{"formula": "Ni12Pd2Si7", "sg": "P-6", "xc": "DFT-r2SCAN", "abs. cross section per particle volume (small sphere in water, 400–700 nm) [μm²/μm³]": 18, "abs. cross section per particle volume (small sphere in water, 700–1350 nm) [μm²/μm³]": 6.1}
{"formula": "Zr2V3Si4", "sg": "P21/c", "xc": "DFT-r2SCAN", "abs. cross section per particle volume (small sphere in water, 400–700 nm) [μm²/μm³]": 14, "abs. cross section per particle volume (small sphere in water, 700–1350 nm) [μm²/μm³]": 5.4}